HSE06 on r2SCAN geometries predicts that a Zn atom (bonded to 4 O; 3.88 Å from the defect) at an O vacancy (charge +2; the missing O was bonded to 1 In, 1 Ga and 1 Zn; nearest metals Zn at 2.3 Å, In at 2.6 Å, Ga at 2.7 Å, Zn at 3.2 Å and In at 3.4 Å) in amorphous InGaZnO4 (remark: such values missed their lab check; a learned potential made the glass; the sign means little, as η is near 1) has a ⁶⁷Zn NQCC (C_Q) of -22.6 MHz.